DFT results

When NiAs-type AlAs in P63/mmc is calculated with DFT (r2SCAN) (remark: metallic, and in good metals electrons carry most of the heat), the electronic thermal conductivity by Wiedemann Franz at 300 K is 19 W/(m K), the bulk over shear modulus is 2.19, the longitudinal sound speed is 5.66 km/s, the transverse sound speed is 3.01 km/s, the mean sound speed is 3.37 km/s, the Debye temperature is 382 K and the minimum lattice thermal conductivity is 0.94 W/(m K). In the lab, AlAs (F-43m) shows a longitudinal speed of sound of 5.7 km/s (approximate, derived from GaAs/AlAs superlattice line frequencies with elastic model, along growth axis, Raman folded acoustic phonons). In the lab, AlAs (cubic, F-43m) shows a Debye temperature of 417 K (300 K).